crystal & symmetry & case & functional & DOS within ~0.4 eV of E_F [states/eV per atom] & largest single-site spin moment (m_max) [μB] & ΔE vs. the undeformed cell [meV per atom] & tension-positive uniaxial stress [GPa] \\
\hline
FePd5Sb & P4/mmm, No. 123 & -1.5% uniaxial strain parallel to [110] & DFT (PBEsol) & 0.541 & 3.408 & 2.028 & -2.745 \\